Calculated properties

With PBEsol, we obtain for neutral Au on the Pd site (site 3 of 3) in Pd2Au3Cu (space group C2/m, #12) (supercell size: 36 atoms, reference: pure elements) an E_f of 0.10 eV.

With r2SCAN+rVV10, we obtain for a neutral vacancy on the Fe sublattice in HfFe4Ge2 (space group P4_2/mnm, #136) (supercell size: 28 atoms, reference: pure elements) (remark: doubtful: it includes the strain energy of another functional's geometry) an E_f of 0.75 eV.

Calculations on a neutral vacancy on the N sublattice (site 7 of 8) in Hf6ZrNbN8 (space group Cm, #8) (supercell size: 48 atoms, reference: pure elements) with PBEsol yield an E_f of 3.34 eV.

With r2SCAN, we obtain for neutral S on the Se site (site 4 of 4) in Ge6SSe4Te (space group P3m1, #156) (supercell size: 36 atoms, reference: pure elements) an E_f of 0.01 eV.

With vdW-DF2, we obtain for neutral Ti on the Al site in Ti3Co2Al3 (space group P-62m, #189) (supercell size: 24 atoms, reference: pure elements) (remark: doubtful: it includes the strain energy of another functional's geometry) an E_f of 1.48 eV.

With PBEsol, we obtain for a neutral Cd interstitial in Lu4PtCd (space group F-43m) (24-atom cell, from the pure elements) an E_f of 1.46 eV.

With r2SCAN, we obtain for a neutral B interstitial in NbPt3Ni8 (space group P3m1, #156) (supercell size: 36 atoms, reference: pure elements) an E_f of 0.53 eV.

With PET-OMat-S (machine-learned potential), we obtain for a neutral vacancy on the Pd sublattice (14-fold site) in La2Pd5Ge2 (space group P4/mmm, #123) (supercell size: 36 atoms, reference: pure elements) an E_f of 1.58 eV.